[r2SCAN] BaMn2Cu2As3 (P-4m2, No. 115): net spin moment = 0.00 Bohr magnetons per atom